At the r2SCAN+rVV10 level, a free-standing (101) film of 8 cation layers cut from polar orthorhombic (Pca21) HfO2 (polar axis c, in-plane lattice relaxed, with areas as cut, bare, faces named by its polarization as cut) (remark: not checked against measurements; the film left that phase as it relaxed, and what it became depends on the search) shows a lower principal in-plane strain from the bulk's lattice (positive if tensile) of -9.99 %, a higher principal in-plane strain from the bulk's lattice (positive if tensile) of 4.78 % and an energy gained by relaxing the in-plane lattice of 239.4 meV per cation.